Calculated properties

| Compound | Symmetry | Case | Theory | Remark | Result |
|---|---|---|---|---|---|
| TiO2(001) (anatase, hydroxylated, terminal OH at 4.7 nm⁻²) | - | surface O atom (bonded to Ti; accepting an H bond from N, accepting 2 H bonds from O; 0.2 Å below the adsorbate-free surface's top heavy atom) beside reacted trimethyl(pyrrolidino)silane (turned into C7H18NSi (with H from the slab, with no bond to the surface)), θ = 0.78 nm⁻² | HSE06 ΔSCF on r²SCAN+rVV10 geometries | its lab check passed, but had no case like this; the real surface's full reconstruction is left out; other products may be lower | BE(O 1s) relative to E_vac of the surface prior to adsorption (single-line experimental calibration) 535.30 eV; O 1s core-level shift with respect to the substrate line -0.45 eV |
| sinoite (disilicon dinitride oxide) | - | (C_N–C_N) defect complex, charge 0, spin 1, about C1 symmetry, nucleus: Si with 1 O at 1.62 Å, 1 N at 1.72 Å and 2 C at 1.81 to 1.82 Å, 1.82 Å from the atom with the most spin | PBEsol on HSE06 geometries | the isotropic part lacks core polarization | isotropic HFCC of ²⁹Si 25.0 MHz; ²⁹Si dipolar hyperfine coupling T (A∥ = a_iso + 2T) -0.97 MHz |
| amorphous Si4O5N2 | - | reaction Si-N + H2 → Si-H + H-N of one molecule with one Si-N bond, mean over 3 typical bonds | r²SCAN+rVV10 | barely checked against measurements; a learned potential made the glass; probably about 0.2 eV too low, to judge by coupled cluster on molecules; at some sites the attacked bond doesn't fully break; at some sites a higher saddle may lie on the way | relative TS energy ΔETS (w.r.t. the gas-phase reactant and guest-free glass) 2.64 eV; ΔE‡ relative to the molecule's lowest minimum beside the bond 2.70 eV |
| 3C-carborundum | F-43m | point defect Cr_Si, 3C polytype, charge +1, spin 1/2, about D2d symmetry, nucleus: Si with 4 C at 1.88 to 1.89 Å, 4.36 Å from the atom with the most spin, mean of 4 alike | r²SCAN on HSE06 geometries | the isotropic part lacks core polarization | isotropic HFCC of ²⁹Si -1.16 MHz; ²⁹Si dipolar hyperfine coupling T (A∥ = a_iso + 2T) -0.25 MHz |